aqueous cleavage of the Si-O bond of Si(OH)2-O in the ring Si(OH)2O(SiH2O) (a cluster model of strained SiO2) by two HF, 3 additional explicit water molecules, 1 M preassociated etchant, associative pathway
functional: r2SCAN-D4/SMD//B3LYP-D4
remark: this method missed its lab check; the change with temperature is unreliable
log10 of the Eyring rate per bond in s⁻¹ (80 °C, 1 mol/L of preassociated etchant): 7.6

oxidation of SiH(SiH₃)F-SiH₃ (a cluster analogue of silicon) at its Si-Si linkage by H₂O₂ plus HCl in aqueous media, stepwise oxidation by 1 molar preassociated etchant with 3 added explicit waters
functional: LC-ωPBE-D3(BJ)/SMD//B3LYP-D4
remark: this method missed its lab check; the change with temperature is unreliable
log10 of the Eyring rate per bond in s⁻¹ (80 °C, 1 mol/L of preassociated etchant): -5.6

In-As hydrolysis step in acidic wet etching of InAs (modeled by the In(OH)₂(H₂O)-AsH₂ cluster) with aqueous H₃O⁺, no additional explicit H2O molecules, 1 mol/L etchant, hydrolytic route
functional: LC-ωPBE-D3(BJ)/SMD//B3LYP-D4
remark: this method missed its lab check; the change with temperature is unreliable; the metal has fewer neighbors than in many solids, so may react far more easily than its film; the metal may hold too few waters; with so few waters the barrier may be far off; ωB97M-V's barriers on metals are below measured ones
log10 of the Eyring rate per bond in s⁻¹ (80 °C, 1 mol/L of etchant): -2.9
log10 of the Eyring rate per bond in s⁻¹ (160 °C, 1 mol/L of etchant): -0.3

HF₂⁻/NH₄⁺ etching of the Si-H bond of the SiH(GeH₃)₂-H cluster (model for SiGe) in water, 3 additional explicit water molecules, 1 M preassociated etchant, associative pathway
functional: PBE0-D3(BJ)/SMD//B3LYP-D4
remark: this method missed its lab check; the change with temperature is unreliable
log10 of the Eyring rate per bond in s⁻¹ (80 °C, 1 mol/L of preassociated etchant): -0.5

attack of aqueous F⁻, accompanied by NH₄⁺, on SiGe (modeled by the SiH(GeH₃)₂-GeH₃ cluster) with rupture of the Si–Ge bond, 3 additional explicit water molecules, 1 M preassociated etchant, associative pathway
functional: LC-ωPBE-D3(BJ)/SMD//B3LYP-D4
remark: this method missed its lab check; the change with temperature is unreliable; ωB97M-V's barriers for Ge and SiGe are far above those from measured etch rates
log10 of the Eyring rate per bond in s⁻¹ (80 °C, 1 mol/L of preassociated etchant): -4.8

the aqueous cleavage of the P-O bond of PO(OH)2-OPO(OH)2 (a cluster model of phosphosilicate glass) by H3PO4, 3 further explicit waters, etchant at 1 mol/L, associative path
functional: LC-ωPBE-D3(BJ)/SMD//B3LYP-D4
remark: this method missed its lab check; the change with temperature is unreliable
log10 of the Eyring rate per bond in s⁻¹ (80 °C, 1 mol/L of etchant): -3.1
log10 of the Eyring rate per bond in s⁻¹ (160 °C, 1 mol/L of etchant): -0.3

H₃PO₄-promoted hydrolytic scission of the Si–O bond of SiF₂-O in the cyclic cluster SiF₂O(SiH₂O) modelling strained SiO₂, in water, 1 M etchant, 3 more waters treated explicitly, associative channel
functional: ωB97M-V/C-PCM//B3LYP-D4
remark: this method missed its lab check; the change with temperature is unreliable; rough, as its top isn't a saddle
log10 of the Eyring rate per bond in s⁻¹ (80 °C, 1 mol/L of etchant): 7.1
log10 of the Eyring rate per bond in s⁻¹ (160 °C, 1 mol/L of etchant): 6.6

Si-Cl acid hydrolysis of Si(SiH₃)₃-Cl with H₃O⁺ (halogen-etched Si cluster model, aqueous), 1 M etchant, 2 more waters treated explicitly, associative channel
functional: LC-ωPBE-D3(BJ)/SMD//B3LYP-D4
remark: this method missed its lab check; the change with temperature is unreliable; rough, as its top isn't a saddle; probably too high, as the hydronium must stay beside the bond
log10 of the Eyring rate per bond in s⁻¹ (80 °C, 1 mol/L of etchant): -0.9
log10 of the Eyring rate per bond in s⁻¹ (160 °C, 1 mol/L of etchant): 0.0

breaking of the Ge-Si bond in a cluster model of SiGe, GeH(OH)₂-SiH₃, by HF with H₃O⁺ participation in the aqueous phase, 3 additional explicit water molecules, 1 M preassociated etchant, associative pathway
functional: ωB97M-V/C-PCM//B3LYP-D4
remark: this method missed its lab check; the change with temperature is unreliable; ωB97M-V's barriers for Ge and SiGe are far above those from measured etch rates
log10 of the Eyring rate per bond in s⁻¹ (80 °C, 1 mol/L of preassociated etchant): -16.6

H₃PO₄-induced splitting of Si(OH)₂F-OSiH₃ (SiO₂ model cluster) at its Si–O bond under aqueous conditions, 1 M etchant, 6 more waters treated explicitly, associative channel
functional: PBE0-D3(BJ)/SMD//B3LYP-D4
remark: this method missed its lab check; the change with temperature is unreliable
log10 of the Eyring rate per bond in s⁻¹ (80 °C, 1 mol/L of etchant): 2.1
log10 of the Eyring rate per bond in s⁻¹ (160 °C, 1 mol/L of etchant): 2.0

HF-induced splitting of GeH₂(SiH₃)-OH (SiGe model cluster) at its Ge–O bond under aqueous conditions, 1 M etchant, 3 more waters treated explicitly, associative channel
functional: r2SCAN-D4/SMD//B3LYP-D4
remark: this method missed its lab check; the change with temperature is unreliable
log10 of the Eyring rate per bond in s⁻¹ (80 °C, 1 mol/L of etchant): 4.2

Si–C bond cleavage in the SiC or SiCO cluster model SiF₃-CH₂Si(OH)₃ by HF in aqueous solution, 1 M etchant, 3 more waters treated explicitly, associative channel
functional: LC-ωPBE-D3(BJ)/SMD//B3LYP-D4
remark: this method missed its lab check; the change with temperature is unreliable
log10 of the Eyring rate per bond in s⁻¹ (80 °C, 1 mol/L of etchant): -8.7